Computed values

Task: estimate the MACE-MPA-0 (machine-learned potential) result for Hf4C3N (space group Cmmm).
Answer: formation energy -1.28 eV per atom